DFT results

LAK on r²SCAN geometries predicts that an O atom (bonded to 1 In, 1 Ga and 1 Zn; 3.84 Å from the defect) at interstitial H (charge +1; as a hydroxyl; nearest metals Zn at 2.3 Å, Zn at 2.3 Å, Zn at 2.6 Å, Zn at 2.6 Å and In at 2.8 Å) in InGaZnO4 with an amorphous structure (remark: such values missed their lab check; a learned potential made the glass; the sign means little, as η is near 1) has a quadrupole coupling C_Q of ¹⁷O of 4.09 MHz.